Calculated properties

PBEsol predicts that randomly placed Sb atoms on Si sites in NiSi (space group Pnma) (3.1 per 100 lattice sites, or 6% of the Si sites) has a shortest distance from Sb to the nearest Sb of 2.97 Å, a shortest distance from Sb to the nearest Si of 2.70 Å, a shortest distance from Sb to the nearest Ni of 2.37 Å, a shortest distance from Si to the nearest Si of 2.60 Å, a shortest distance from Si to the nearest Ni of 2.22 Å and a shortest distance from Ni to the nearest Ni of 2.48 Å.